Calculated properties

Calculations on Rb3Ca2Cl2F5 (I4/mmm) with r2SCAN yield a Rb 4p PDOS per atom integrated over occupied states of 6.0, a Rb 4p-band center vs. VBM (occupied states) of -8.17 eV, a Cl 3p PDOS per atom integrated over occupied states of 5.8, a Cl 3p-band center vs. VBM (occupied states) of -0.43 eV, a F 2p PDOS per atom integrated over occupied states of 5.8 and a F 2p-band center vs. VBM (occupied states) of -2.10 eV. With r2SCAN, we obtain for PdPtSb₂ (#164) a Pd 4d PDOS per atom integrated over occupied states of 9.3, a mean energy of the filled palladium 4d states measured from the Fermi level of -3.48 eV, a Pt 5d PDOS per atom integrated over occupied states of 9.0, a mean energy of the filled platinum 5d states measured from the Fermi level of -3.97 eV, a Sb 5s PDOS per atom integrated over occupied states of 1.7 and a mean energy of the filled antimony 5s states measured from the Fermi level of -9.77 eV. With r2SCAN, we obtain for Mg₃RhIr₂In₃ (#189) a Rh 4d PDOS per atom integrated over occupied states of 8.6, a mean energy of the filled rhodium 4d states measured from the Fermi level of -2.37 eV, an Ir 5d PDOS per atom integrated over occupied states of 8.4, a mean energy of the filled iridium 5d states measured from the Fermi level of -2.15 eV, an In 5s PDOS per atom integrated over occupied states of 1.3 and a mean energy of the filled indium 5s states measured from the Fermi level of -6.16 eV. With r2SCAN, we obtain for Y2MgGa (P4/mmm) an Y 4d PDOS per atom integrated over occupied states of 2.3, a mean energy of the filled yttrium 4d states measured from the Fermi level of -1.54 eV, a Ga 4s PDOS per atom integrated over occupied states of 1.2, a mean energy of the filled gallium 4s states measured from the Fermi level of -6.36 eV, a Ga 4p PDOS per atom integrated over occupied states of 2.4 and a mean energy of the filled gallium 4p states measured from the Fermi level of -1.93 eV. Calculations on LaMgInTe₃ (#63) with r2SCAN+rVV10 yield a La 5d PDOS per atom integrated over occupied states of 1.9, a La 4f PDOS per atom integrated over occupied states of 0.2, a La 4f-band center vs. VBM (occupied states) of -1.28 eV, an In 5s PDOS per atom integrated over occupied states of 1.9, an In 5s-band center vs. VBM (occupied states) of -3.27 eV and an In 5p PDOS per atom integrated over occupied states of 1.1. Calculations on C9H13NO6S (P21) with r2SCAN+rVV10 yield a C 2p PDOS per atom integrated over occupied states of 2.8, a C 2p-band center vs. VBM (occupied states) of -4.36 eV, a H 1s PDOS per atom integrated over occupied states of 0.6, a H 1s-band center vs. VBM (occupied states) of -5.76 eV, an O 2p PDOS per atom integrated over occupied states of 4.8 and an O 2p-band center vs. VBM (occupied states) of -3.21 eV. With r2SCAN+rVV10, we obtain for rock salt neptunium monobismuthide a Np 6d PDOS per atom integrated over occupied states of 2.1, a Np 5f PDOS per atom integrated over occupied states of 4.1, a mean energy of the filled neptunium 5f states measured from the Fermi level of -1.17 eV, a Bi 6s PDOS per atom integrated over occupied states of 1.5, a mean energy of the filled bismuth 6s states measured from the Fermi level of -10.73 eV and a Bi 6p PDOS per atom integrated over occupied states of 3.6. Calculations on MgRh₃Ir₂ (#12) with r2SCAN yield a Rh 4d PDOS per atom integrated over occupied states of 8.3, a mean energy of the filled rhodium 4d states measured from the Fermi level of -2.95 eV, an Ir 5d PDOS per atom integrated over occupied states of 7.9 and a mean energy of the filled iridium 5d states measured from the Fermi level of -3.58 eV. With r2SCAN+rVV10, we obtain for C13H4F5N (P-1) a F 2p PDOS per atom integrated over occupied states of 5.2 and a F 2p-band center vs. VBM (occupied states) of -6.62 eV. Calculations on Cs₂CaCdP₂ (#115) with r2SCAN+rVV10 yield a Cs 5p PDOS per atom integrated over occupied states of 5.9, a Cs 5p-band center vs. VBM (occupied states) of -9.20 eV, a Cd 4d PDOS per atom integrated over occupied states of 10, a Cd 4d-band center vs. VBM (occupied states) of -7.98 eV, a P 3p PDOS per atom integrated over occupied states of 4.8 and a P 3p-band center vs. VBM (occupied states) of -0.83 eV. Calculations on cubic double perovskite Sr₂AlSbO₆ with r2SCAN yield an Al 3p PDOS per atom integrated over occupied states of 0.7, an Al 3p-band center vs. VBM (occupied states) of -4.35 eV, a Sb 5s PDOS per atom integrated over occupied states of 0.6, a Sb 5s-band center vs. VBM (occupied states) of -8.47 eV, a Sb 5p PDOS per atom integrated over occupied states of 1.1 and a Sb 5p-band center vs. VBM (occupied states) of -5.10 eV. With r2SCAN, we obtain for Y₂MgCu₂ (#127) an Y 4d PDOS per atom integrated over occupied states of 2.4, a mean energy of the filled yttrium 4d states measured from the Fermi level of -1.79 eV, a Cu 3d PDOS per atom integrated over occupied states of 9.7 and a mean energy of the filled copper 3d states measured from the Fermi level of -3.33 eV. With r2SCAN+rVV10, we obtain for RbHTe (#38) a Te 5p PDOS per atom integrated over occupied states of 4.8 and a Te 5p-band center vs. VBM (occupied states) of -1.50 eV. With r2SCAN+rVV10, we obtain for TlAg₂TaS₄ (#40) a S 3p PDOS per atom integrated over occupied states of 4.6 and a S 3p-band center vs. VBM (occupied states) of -2.70 eV. Calculations on La₃Pd₂Sn₄ (#12) with r2SCAN yield a Sn 5s PDOS per atom integrated over occupied states of 1.4, a mean energy of the filled tin 5s states measured from the Fermi level of -7.36 eV, a Sn 5p PDOS per atom integrated over occupied states of 2.7 and a mean energy of the filled tin 5p states measured from the Fermi level of -2.27 eV. Calculations on Sm₃Ti₃O₈Se₂ (#11) with r2SCAN+U yield a Sm 5d PDOS per atom integrated over occupied states of 1.3, a Sm 5d-band center vs. VBM (occupied states) of -4.01 eV, a Ti 3d PDOS per atom integrated over occupied states of 2.0, a Ti 3d-band center vs. VBM (occupied states) of -4.90 eV, an O 2p PDOS per atom integrated over occupied states of 4.9 and an O 2p-band center vs. VBM (occupied states) of -4.72 eV. Calculations on YZrNi₂ (#38) with r2SCAN yield an Y 4d PDOS per atom integrated over occupied states of 2.3, a mean energy of the filled yttrium 4d states measured from the Fermi level of -2.20 eV, a Zr 4d PDOS per atom integrated over occupied states of 3.1, a mean energy of the filled zirconium 4d states measured from the Fermi level of -2.10 eV, a Ni 3d PDOS per atom integrated over occupied states of 8.8 and a mean energy of the filled nickel 3d states measured from the Fermi level of -2.10 eV. With r2SCAN+rVV10, we obtain for Sb₃Se₄ (#12) a Sb 5s PDOS per atom integrated over occupied states of 1.9, a mean energy of the filled antimony 5s states measured from the Fermi level of -9.26 eV, a Sb 5p PDOS per atom integrated over occupied states of 2.6, a Se 4p PDOS per atom integrated over occupied states of 4.4 and a mean energy of the filled selenium 4p states measured from the Fermi level of -3.75 eV. Calculations on KAgMnBr4 (P21/m) with r2SCAN+U+rVV10 yield a Br 4p PDOS per atom integrated over occupied states of 5.6 and a Br 4p-band center vs. VBM (occupied states) of -2.07 eV. With r2SCAN, we obtain for La₂Co₃PtAs₄ (#115) a La 5d PDOS per atom integrated over occupied states of 2.3, a La 4f PDOS per atom integrated over occupied states of 0.2, a mean energy of the filled lanthanum 4f states measured from the Fermi level of -1.92 eV, a Co 3d PDOS per atom integrated over occupied states of 7.9, a mean energy of the filled cobalt 3d states measured from the Fermi level of -1.82 eV and a Pt 5d PDOS per atom integrated over occupied states of 9.0. Calculations on HfZr₁₂Al₃ (#123) with r2SCAN yield a Hf 5d PDOS per atom integrated over occupied states of 2.9, a mean energy of the filled hafnium 5d states measured from the Fermi level of -1.46 eV, a Zr 4d PDOS per atom integrated over occupied states of 3.1, a mean energy of the filled zirconium 4d states measured from the Fermi level of -1.50 eV, an Al 3p PDOS per atom integrated over occupied states of 2.4 and a mean energy of the filled aluminum 3p states measured from the Fermi level of -2.26 eV. Calculations on Tl₂ZrSi₃O₉ (#176) with r2SCAN yield a Si 3p PDOS per atom integrated over occupied states of 0.9, a Si 3p-band center vs. VBM (occupied states) of -4.59 eV, an O 2p PDOS per atom integrated over occupied states of 5.1 and an O 2p-band center vs. VBM (occupied states) of -2.70 eV. With r2SCAN+rVV10, we obtain for KPdNpSe₃ (#63) a K 3p PDOS per atom integrated over occupied states of 6.0, a mean energy of the filled potassium 3p states measured from the Fermi level of -13.86 eV, a Pd 4d PDOS per atom integrated over occupied states of 9.1, a mean energy of the filled palladium 4d states measured from the Fermi level of -2.61 eV, a Np 6d PDOS per atom integrated over occupied states of 2.4 and a Np 5f PDOS per atom integrated over occupied states of 4.0. With r2SCAN, we obtain for TiRuRhPt (Pmmm) a Ti 3d PDOS per atom integrated over occupied states of 2.8, a mean energy of the filled titanium 3d states measured from the Fermi level of -2.38 eV, a Ru 4d PDOS per atom integrated over occupied states of 7.3, a mean energy of the filled ruthenium 4d states measured from the Fermi level of -2.42 eV, a Rh 4d PDOS per atom integrated over occupied states of 8.2 and a mean energy of the filled rhodium 4d states measured from the Fermi level of -2.91 eV. Calculations on V₄Co₅As₅ (#82) with r2SCAN yield an As 4p PDOS per atom integrated over occupied states of 3.8 and an As 4p-band center vs. VBM (occupied states) of -3.85 eV. Calculations on Ag2Ga2Sn (C2/m) with r2SCAN yield an Ag 4d PDOS per atom integrated over occupied states of 9.8, a mean energy of the filled silver 4d states measured from the Fermi level of -5.42 eV, a Ga 4s PDOS per atom integrated over occupied states of 1.3, a mean energy of the filled gallium 4s states measured from the Fermi level of -6.19 eV, a Ga 4p PDOS per atom integrated over occupied states of 2.2 and a mean energy of the filled gallium 4p states measured from the Fermi level of -4.05 eV. Calculations on KCeCr₂O₈ (#164) with r2SCAN+U yield a K 3p PDOS per atom integrated over occupied states of 6.0, a K 3p-band center vs. VBM (occupied states) of -13.60 eV, a Ce 5d PDOS per atom integrated over occupied states of 1.0, a Ce 5d-band center vs. VBM (occupied states) of -5.38 eV, a Ce 4f PDOS per atom integrated over occupied states of 1.2 and a Ce 4f-band center vs. VBM (occupied states) of -0.33 eV. With r2SCAN+U, we obtain for CoAlPaO₆ (#149) a Co 3d PDOS per atom integrated over occupied states of 6.9, a Co 3d-band center vs. VBM (occupied states) of -3.55 eV, an Al 3p PDOS per atom integrated over occupied states of 0.6, an Al 3p-band center vs. VBM (occupied states) of -3.85 eV, a Pa 6d PDOS per atom integrated over occupied states of 1.5 and a Pa 6d-band center vs. VBM (occupied states) of -3.52 eV. Calculations on C5H6ClN3O (Pnma) with r2SCAN+rVV10 yield a N 2p PDOS per atom integrated over occupied states of 3.6, a N 2p-band center vs. VBM (occupied states) of -2.91 eV, a Cl 3p PDOS per atom integrated over occupied states of 5.0 and a Cl 3p-band center vs. VBM (occupied states) of -2.22 eV. With r2SCAN, we obtain for Ag₂Zr(SeO₃)₂F₂ (#64) an O 2p PDOS per atom integrated over occupied states of 4.9, an O 2p-band center vs. VBM (occupied states) of -3.85 eV, a F 2p PDOS per atom integrated over occupied states of 5.6 and a F 2p-band center vs. VBM (occupied states) of -4.56 eV. With r2SCAN, we obtain for Na₃MnCr₂Se₆ (#12) a Mn 3d PDOS per atom integrated over occupied states of 5.3, a mean energy of the filled manganese 3d states measured from the Fermi level of -3.46 eV, a Cr 3d PDOS per atom integrated over occupied states of 4.7, a mean energy of the filled chromium 3d states measured from the Fermi level of -2.37 eV, a Se 4p PDOS per atom integrated over occupied states of 4.9 and a mean energy of the filled selenium 4p states measured from the Fermi level of -2.87 eV. With r2SCAN, we obtain for PdPt₃Ga₂ (#26) a Pd 4d PDOS per atom integrated over occupied states of 9.3, a mean energy of the filled palladium 4d states measured from the Fermi level of -3.01 eV, a Pt 5d PDOS per atom integrated over occupied states of 9.0, a mean energy of the filled platinum 5d states measured from the Fermi level of -3.41 eV, a Ga 4s PDOS per atom integrated over occupied states of 1.1 and a mean energy of the filled gallium 4s states measured from the Fermi level of -7.59 eV.